Calculations on Ba2ZrSnO6 (space group P4/mmm) (P4/mmm order with 33% unlike pairs) with DFT-PBEsol yield a density of 6.726 g/cm³ and a mean distance to the nearest neighbour of 2.238 Å.

With DFT-PBE, we obtain for ordered Ga₀.₂₅In₀.₇₅As (space group R3m, No. 160) a density of 5.264 g/cm³, a mean distance to the nearest neighbour of 2.605 Å, a lattice constant a of 4.301 Å, a lattice constant c of 42.17 Å and a mean distance from the In site to its 4 nearest neighbours of 2.658 Å.